Computed values

one molybdenum atom on an unsupported 1H-phase MoS2 monolayer with one sulfur vacancy on the upper side by rev-vdW-DF2 on r2SCAN+rVV10 geometries (remark: the same calculation in r2SCAN+rVV10 missed its lab check) -> adsorption energy at the most stable site, relative to the isolated atom (positive = bound) 4.24 eV, energy at the penetration transition state, referenced to the free atom -0.90 eV, energy of the most strongly bound site measured from the adatom state on the pristine sheet -2.53 eV, energy relative to an adatom on the pristine sheet at the transition state for passing through 0.81 eV
single Fe atom on freestanding 1T-HfSe2 monolayer with one Se vacancy in the top Se layer by HSE06+rVV10 on r2SCAN+rVV10 geometries (remark: the same calculation in r2SCAN+rVV10 missed its lab check) -> adsorption energy at the most stable site, relative to the isolated atom (positive = bound) 2.88 eV, energy at the penetration transition state, referenced to the free atom -1.67 eV, energy of the most strongly bound site measured from the adatom state on the pristine sheet -0.33 eV, energy relative to an adatom on the pristine sheet at the transition state for passing through 0.89 eV
tetragonal CuAl2 (space group I4/mcm), interstitial-interstitial C–O complex, theta phase, 96-site supercell, separated by 2.75 Å with 2 neighboring host atoms in common, C and O adjacent to 4 and 4 Al respectively by PBEsol on rescaled r2SCAN geometries (remark: not checked against measurements; may not be converged with the k-mesh) -> binding energy (positive for attraction) -0.019 eV
cubic Cu (space group Fm-3m), Ta_Cu-O_i pair, separated by 1.91 Å, 4 host atoms adjacent to both, 5 Cu around O, 108-site supercell by r2SCAN (remark: not checked against measurements) -> binding energy (positive for attraction) 1.006 eV
one W atom on free-standing monolayer 1H-WSe2 with a vacancy of one W and all its six Se neighbours by r2SCAN+rVV10 (remark: this method missed its lab check; the empty opening is metastable) -> adsorption energy at the most stable site, relative to the isolated atom (positive = bound) 8.62 eV, energy at the penetration transition state, referenced to the free atom -7.72 eV, E_f at the lowest-energy site (μ_W = bulk W) -0.26 eV, energy relative to bulk W at the transition state for passing through 0.64 eV, energy of the most strongly bound site measured from the adatom state on the pristine sheet -7.44 eV, energy relative to an adatom on the pristine sheet at the transition state for passing through -6.54 eV
N/1H-MoS2 (one N atom, pristine free-standing monolayer) by rev-vdW-DF2 on r2SCAN+rVV10 geometries (remark: barely checked against measurements; a lower state that displaces an atom of the sheet isn't counted) -> adsorption energy at the most favorable site (isolated-atom reference, positive if exothermic) 1.44 eV, energy relative to ½ N2 (at its deepest site) 3.67 eV
cubic Mo (space group Im-3m), Ti_Mo-N_i pair, separated by 1.89 Å, 4 host atoms adjacent to both, 5 Mo around N, 108-site supercell by RPBE on rescaled r2SCAN geometries (remark: not checked against measurements; the interaction reaches far, so further shells and periodic images may matter) -> binding energy (positive for attraction) 0.511 eV
individual Sr atom on a free-standing graphene membrane with one C vacancy, its 3 undercoordinated neighbours replaced by N by r2SCAN+rVV10 (remark: this method missed its lab check) -> adsorption energy at the most stable site, relative to the isolated atom (positive = bound) 4.91 eV, energy at the penetration transition state, referenced to the free atom 1.88 eV, E_f at the lowest-energy site (μ_Sr = bulk Sr) -2.93 eV, energy relative to bulk Sr at the transition state for passing through 3.86 eV, energy of the most strongly bound site measured from the adatom state on the pristine sheet -3.66 eV, energy relative to an adatom on the pristine sheet at the transition state for passing through 3.14 eV
single Mn adatom on free-standing monolayer h-BN containing a B monovacancy with its 3 edge atoms substituted by O by r2SCAN+rVV10 (remark: this method missed its lab check) -> adsorption energy at the most stable site, relative to the isolated atom (positive = bound) 0.31 eV, energy at the penetration transition state, referenced to the free atom 2.22 eV, E_f at the lowest-energy site (μ_Mn = bulk Mn) 3.15 eV, energy relative to bulk Mn at the transition state for passing through 5.68 eV, energy of the most strongly bound site measured from the adatom state on the pristine sheet -0.14 eV, energy relative to an adatom on the pristine sheet at the transition state for passing through 2.39 eV
Al (space group Fm-3m), F-O pair (F off-centre on a vacant Al site and interstitial O), 108-site supercell, 3.21 Å apart, sharing no host neighbours, F beside 3 Al, O beside 3 Al by RPBE on rescaled r2SCAN geometries (remark: not checked against measurements; takes r2SCAN's k-mesh correction, which is too large for this functional; may include binding to the vacancy beside F; the interaction reaches far, so further shells and periodic images may matter) -> binding energy (positive for attraction) 0.262 eV
lone gold atom on a free-standing one-layer 1H-WS2 membrane with one vacant S column (two S atoms missing) by RPBE on r2SCAN+rVV10 geometries (remark: the same calculation in r2SCAN+rVV10 missed its lab check) -> adsorption energy at the most stable site, relative to the isolated atom (positive = bound) 1.52 eV, energy at the penetration transition state, referenced to the free atom 3.02 eV, energy of the most strongly bound site measured from the adatom state on the pristine sheet -1.27 eV, energy relative to an adatom on the pristine sheet at the transition state for passing through 3.27 eV
single Ti atom on freestanding 1H-MoSe2 monolayer with two adjacent Se column vacancies (four Se atoms missing) by r2SCAN+rVV10 (remark: this method missed its lab check) -> adsorption energy at the most stable site, relative to the isolated atom (positive = bound) 5.48 eV, energy at the penetration transition state, referenced to the free atom -4.59 eV, E_f at the lowest-energy site (μ_Ti = bulk Ti) -0.61 eV, energy relative to bulk Ti at the transition state for passing through 0.28 eV, energy of the most strongly bound site measured from the adatom state on the pristine sheet -3.50 eV, energy relative to an adatom on the pristine sheet at the transition state for passing through -2.61 eV
one Pd atom on free-standing monolayer GaS with one S vacancy in the upper face by RPBE on r2SCAN+rVV10 geometries (remark: the same calculation in r2SCAN+rVV10 missed its lab check) -> adsorption energy at the most stable site, relative to the isolated atom (positive = bound) 3.60 eV, energy at the penetration transition state, referenced to the free atom -0.64 eV, energy of the most strongly bound site measured from the adatom state on the pristine sheet -2.41 eV, energy relative to an adatom on the pristine sheet at the transition state for passing through 0.55 eV
lone Na atom on a substrate-free pristine hexagonal bilayer SiO2 membrane by RPBE on r2SCAN+rVV10 geometries (remark: the same calculation in r2SCAN+rVV10 missed its lab check) -> adsorption energy at the most stable site, relative to the isolated atom (positive = bound) -0.18 eV, energy at the penetration transition state, referenced to the free atom 1.02 eV
single Ta atom on freestanding 1T-HfS2 monolayer with one S vacancy in the top S layer by HSE06+rVV10 on r2SCAN+rVV10 geometries (remark: the same calculation in r2SCAN+rVV10 missed its lab check) -> adsorption energy at the most stable site, relative to the isolated atom (positive = bound) 5.96 eV, energy at the penetration transition state, referenced to the free atom -3.04 eV, energy of the most strongly bound site measured from the adatom state on the pristine sheet -0.87 eV, energy relative to an adatom on the pristine sheet at the transition state for passing through 2.05 eV
Cu adatom on free-standing single-layer 1H-MoS2 containing three empty S columns about one ring by RPBE on r2SCAN+rVV10 geometries (remark: the same calculation in r2SCAN+rVV10 missed its lab check) -> adsorption energy at the most stable site, relative to the isolated atom (positive = bound) 3.14 eV, energy at the penetration transition state, referenced to the free atom -1.42 eV, energy of the most strongly bound site measured from the adatom state on the pristine sheet -2.36 eV, energy relative to an adatom on the pristine sheet at the transition state for passing through -0.65 eV
Fe adatom on freestanding 1H-MoS2 (monolayer) with one Mo atom substituted by Nb by r2SCAN+rVV10 (remark: this method missed its lab check) -> adsorption energy at the most stable site, relative to the isolated atom (positive = bound) 3.47 eV, E_f at the lowest-energy site (μ_Fe = bulk Fe) 1.42 eV, energy of the most strongly bound site measured from the adatom state on the pristine sheet -1.39 eV
one gold atom on an unsupported 1H-phase NbS2 monolayer with one sulfur vacancy on the upper side by r2SCAN+rVV10 on rev-vdW-DF2 geometries (remark: this method missed its lab check; noisy, as this method makes the sheet falsely magnetic) -> adsorption energy at the most stable site, relative to the isolated atom (positive = bound) 3.86 eV, energy at the penetration transition state, referenced to the free atom -0.40 eV, energy of the most strongly bound site measured from the adatom state on the pristine sheet -1.98 eV, energy relative to an adatom on the pristine sheet at the transition state for passing through 1.47 eV
one Rh atom on free-standing monolayer GaS with one S vacancy in the upper face by HSE06+rVV10 on r2SCAN+rVV10 geometries (remark: the same calculation in r2SCAN+rVV10 missed its lab check) -> adsorption energy at the most stable site, relative to the isolated atom (positive = bound) 6.21 eV, energy at the penetration transition state, referenced to the free atom -2.01 eV, energy of the most strongly bound site measured from the adatom state on the pristine sheet -4.06 eV, energy relative to an adatom on the pristine sheet at the transition state for passing through 0.14 eV
one lithium atom on free-standing monolayer 1H-MoS2 with oxygen in place of one sulfur of the upper face by rev-vdW-DF2 on r2SCAN+rVV10 geometries (remark: the same calculation in r2SCAN+rVV10 missed its lab check) -> adsorption energy at the most stable site, relative to the isolated atom (positive = bound) 2.15 eV, energy at the penetration transition state, referenced to the free atom 2.97 eV, energy of the most strongly bound site measured from the adatom state on the pristine sheet -0.43 eV, energy relative to an adatom on the pristine sheet at the transition state for passing through 4.69 eV
one Li atom on suspended single-layer 1T-TiS2 with a closest-spaced pair of V_S, one per face by RPBE on r2SCAN+rVV10 geometries (remark: the same calculation in r2SCAN+rVV10 missed its lab check; the empty opening is metastable) -> adsorption energy at the most stable site, relative to the isolated atom (positive = bound) 2.91 eV, energy at the penetration transition state, referenced to the free atom -1.37 eV, energy of the most strongly bound site measured from the adatom state on the pristine sheet 0.26 eV, energy relative to an adatom on the pristine sheet at the transition state for passing through 1.80 eV
individual Au atom on a free-standing graphene membrane with one C vacancy, its 3 undercoordinated neighbours replaced by N by r2SCAN+rVV10 (remark: this method missed its lab check) -> adsorption energy at the most stable site, relative to the isolated atom (positive = bound) 1.62 eV, energy at the penetration transition state, referenced to the free atom 1.98 eV, E_f at the lowest-energy site (μ_Au = bulk Au) 2.19 eV, energy relative to bulk Au at the transition state for passing through 5.80 eV, energy of the most strongly bound site measured from the adatom state on the pristine sheet -1.12 eV, energy relative to an adatom on the pristine sheet at the transition state for passing through 2.49 eV
one Cd adatom on free-standing graphene with a H-saturated four-atom hole (one C and its three neighbours removed), one H per each of 6 edge atoms by RPBE on r2SCAN+rVV10 geometries (remark: the same calculation in r2SCAN+rVV10 missed its lab check) -> adsorption energy at the most stable site, relative to the isolated atom (positive = bound) -0.13 eV, energy at the penetration transition state, referenced to the free atom 2.87 eV, energy of the most strongly bound site measured from the adatom state on the pristine sheet 0.02 eV, energy relative to an adatom on the pristine sheet at the transition state for passing through 2.75 eV
single Ni atom on free-standing graphene with a V_C monovacancy, 4% biaxial tensile strain by rev-vdW-DF2 on r2SCAN+rVV10 geometries (remark: the same calculation in r2SCAN+rVV10 missed its lab check) -> adsorption energy at the most stable site, relative to the isolated atom (positive = bound) 7.55 eV, energy at the penetration transition state, referenced to the free atom -6.48 eV, energy of the most strongly bound site measured from the adatom state on the pristine sheet -5.62 eV, energy relative to an adatom on the pristine sheet at the transition state for passing through -4.54 eV
one Al atom on free-standing monolayer h-BN with a 21.8° tilt boundary of pentagons and heptagons, with B-B bonds by rev-vdW-DF2 on r2SCAN+rVV10 geometries (remark: the same calculation in r2SCAN+rVV10 missed its lab check) -> adsorption energy at the most stable site, relative to the isolated atom (positive = bound) 1.17 eV, energy at the penetration transition state, referenced to the free atom 2.08 eV, energy of the most strongly bound site measured from the adatom state on the pristine sheet -0.85 eV, energy relative to an adatom on the pristine sheet at the transition state for passing through 2.40 eV
one Fe atom on free-standing monolayer 1H-MoSe2 with one Se vacancy in the upper face by HSE06+rVV10 on r2SCAN+rVV10 geometries (remark: the same calculation in r2SCAN+rVV10 missed its lab check) -> adsorption energy at the most stable site, relative to the isolated atom (positive = bound) 3.54 eV, energy at the penetration transition state, referenced to the free atom -1.10 eV, energy of the most strongly bound site measured from the adatom state on the pristine sheet -2.81 eV, energy relative to an adatom on the pristine sheet at the transition state for passing through -0.37 eV
one Nb atom on free-standing graphene with a trivacancy by r2SCAN+rVV10 (remark: this method missed its lab check) -> adsorption energy at the most stable site, relative to the isolated atom (positive = bound) 9.12 eV, energy at the penetration transition state, referenced to the free atom -9.12 eV, E_f at the lowest-energy site (μ_Nb = bulk Nb) -2.36 eV, energy relative to bulk Nb at the transition state for passing through -2.36 eV, energy of the most strongly bound site measured from the adatom state on the pristine sheet -7.88 eV, energy relative to an adatom on the pristine sheet at the transition state for passing through -7.87 eV
cubic Ir (space group Fm-3m), pair of Al atoms, each substituting for Ir,, separated by 2.82 Å, their lattice sites by 2.72 Å, 4 host atoms adjacent to both, 108-site supercell by r2SCAN (remark: this method missed its lab check on indium's pairs in Cu and Ag) -> binding energy (positive for attraction) -0.162 eV
Cr adatom on free-standing graphene with a divacancy by HSE06+rVV10 on r2SCAN+rVV10 geometries (remark: the same calculation in r2SCAN+rVV10 missed its lab check) -> adsorption energy at the most stable site, relative to the isolated atom (positive = bound) 4.71 eV, energy at the penetration transition state, referenced to the free atom -4.28 eV, energy of the most strongly bound site measured from the adatom state on the pristine sheet -4.45 eV, energy relative to an adatom on the pristine sheet at the transition state for passing through -4.02 eV
single Rh atom on free-standing graphene with a V_C monovacancy, 2% biaxial tensile strain by HSE06+rVV10 on r2SCAN+rVV10 geometries (remark: the same calculation in r2SCAN+rVV10 missed its lab check) -> adsorption energy at the most stable site, relative to the isolated atom (positive = bound) 8.53 eV, energy at the penetration transition state, referenced to the free atom -5.57 eV, energy of the most strongly bound site measured from the adatom state on the pristine sheet -7.05 eV, energy relative to an adatom on the pristine sheet at the transition state for passing through -4.10 eV
one Ni atom on free-standing monolayer 1H-WS2 with O in place of one S of the upper face by rev-vdW-DF2 on r2SCAN+rVV10 geometries (remark: the same calculation in r2SCAN+rVV10 missed its lab check) -> adsorption energy at the most stable site, relative to the isolated atom (positive = bound) 3.15 eV, energy at the penetration transition state, referenced to the free atom 1.41 eV, energy of the most strongly bound site measured from the adatom state on the pristine sheet 0.02 eV, energy relative to an adatom on the pristine sheet at the transition state for passing through 4.57 eV
Bi single atom on defective free-standing 1H-MoS2 monolayer with one missing Mo atom by rev-vdW-DF2 on r2SCAN+rVV10 geometries (remark: the same calculation in r2SCAN+rVV10 missed its lab check) -> adsorption energy at the most stable site, relative to the isolated atom (positive = bound) 3.70 eV, energy at the penetration transition state, referenced to the free atom -1.96 eV, energy of the most strongly bound site measured from the adatom state on the pristine sheet -3.30 eV, energy relative to an adatom on the pristine sheet at the transition state for passing through -1.56 eV